Simulation summary

* Na2IrF6 (P-31m), neutral F vacancy, 27-atom cell: HISS (remark: doubtful) calculated widest gap near the Fermi level 1.875 eV
* Sc2AuAl3 (R-3m): r2SCAN density of states within about 0.4 eV of the Fermi level 0.662 states/eV per atom